Task: estimate the r²SCAN result for Nb4AuZnC2 (space group P-6m2).
Answer: plasma frequency 3.75 eV, √⟨v_F²⟩ 3.90 ×10⁵ m/s, product of electrical resistivity ρ and carrier mean free path λ 14.7 ×10⁻¹⁶ Ω m², min. plasma freq. 3.33 eV, highest plasma frequency ωp in any direction 3.94 eV and ρλ along the most favorable axis 13.2 ×10⁻¹⁶ Ω m²

Task: estimate the r2SCAN+U result for Cs2RbMnF6 (space group I4/m).
Answer: conduction-band effective mass 5.00 m0

Q: What does r2SCAN+rVV10 give for La2CuBi4 (space group P-4m2)?
A: The bare Drude plasma energy is 4.87 eV, the minimum unscreened ħω_p over polarizations is 1.84 eV, the lowest bulk plasmon energy is 12.84 eV, the αs (opaque sample) is 44 %, the visible light transmittance of a 10 nm film is 35 % and the bandwidth of hyperbolic dispersion is 0.21 eV.

Task: estimate the r²SCAN result for Ag2AsO4 (space group Fddd).
Answer: DOS(EF) 0.26 per eV per atom